DFT results

r²SCAN run on hexagonal NiSe (space group P63/mmc) finished: conduction-band effective mass parallel to the ab plane = 0.49 m_0, electron effective mass along [001] = 0.66 m_0
r²SCAN run on Eu2(C2O4)(HPO3)2·4H2O (space group P-1) finished: electron effective mass at 5° from [101] = 8.5 m_0, conduction-band effective mass 10° off the ac-plane normal = 26 m_0
r²SCAN+rVV10 run on orthorhombic BaLa2Te4 (space group Cmcm) finished: electron mass parallel to the a-axis = 0.31 m_0, effective mass of electrons along the crystallographic b axis = 0.70 m_0, electron effective mass along [001] = 1.3 m_0
r²SCAN run on orthorhombic Li2ScReN4 (space group I212121) finished: electron effective mass along [001] = 0.85 m_0, electron mass parallel to the a-axis = 1.6 m_0, effective mass of electrons along the crystallographic b axis = 2.1 m_0
r²SCAN run on tetragonal RbReF8 (space group P4/nmm) finished: electron effective mass along [001] = 4.6 m_0
r²SCAN run on HgSc(CO3)2 (space group P-1) finished: electron mass 4° off the a-axis = 3.8 m_0, electron effective mass at 10° from [011] = 12 m_0, electron effective mass at 13° from [01−1] = 15 m_0
r²SCAN+rVV10 run on triclinic BiNbF10 (space group P-1) finished: electron mass 3° off the a-axis = 1.6 m_0, conduction-band effective mass 14° off the ac-plane normal = 2.2 m_0, electron m* at 12° relative to the a–b plane normal = 2.9 m_0
r²SCAN+rVV10 run on tetragonal Cs2OsBr2Cl4 (space group I4/mmm) finished: conduction-band effective mass parallel to the ab plane = 18 m_0, electron effective mass along [001] = 11 m_0